Calculated properties

compound, space group, theory, remark, highest zone-center phonon frequency [cm⁻¹]
rhombohedral HgCd2S2Se, "R3m, rhombohedral", HISS+SOC, without LO-TO splitting, 297